ordered Na0.5Li0.5O (P-6m2)
functional: MACE-MPA-0+D3(BJ) (machine-learned potential)
volume: 11.4 Å³/atom

In3Rh2La3 (P-62m)
functional: DFT-PBEsol
volume: 24.7 Å³/atom

ordered In0.5Ga0.5P0.5As0.5 (P2221)
functional: r²SCAN0
volume: 23.7 Å³/atom

Ni4Pt5Co4 (I4/m)
functional: DFT-r2SCAN
volume: 12.7 Å³/atom

Y6FeSn2 (P-62m)
functional: PET-OMat-S (machine-learned potential)
volume: 27.5 Å³/atom

MnGaGe (I4/mmm)
functional: DFT-PBEsol
volume: 14.4 Å³/atom

PtCr (P4/mmm)
functional: MACE-MPA-0 (machine-learned potential)
remark: not the ground state
volume: 14.4 Å³/atom

Ti4Cu3 (P6/mmm)
functional: HSEsol
volume: 14.2 Å³/atom

GaSrN (P4/nmm)
functional: DFT-r2SCAN
volume: 18.8 Å³/atom

ordered Mg0.5Hg0.5S (Pmn21)
functional: DFT-r2SCAN
volume: 24.2 Å³/atom

HgCd5Te6 (C2)
functional: MACE-MPA-0 (machine-learned potential)
volume: 36.8 Å³/atom

BaCaZnN2 (I4mm)
functional: HISS
volume: 19.7 Å³/atom